formula	symmetry	case	functional	lowest optical phonon at the zone centre (negative if imaginary) [cm⁻¹]
Ba$_{4}$AsI$_{5}$	C2/m, No. 12	constrained to the Pb$_{4}$AsI$_{5}$ lattice	DFT-PBEsol	-30.08
NiAl	P6$_{3}$/mmc, No. 194	-	DFT (LDA)	219.9